Simulation summary

Cs$_3$Au$_3$As$_2$ (0001) surface (#166) by PET-MAD -> adsorption energy of whole H2 by a learned potential, which relaxed the structures -0.06 eV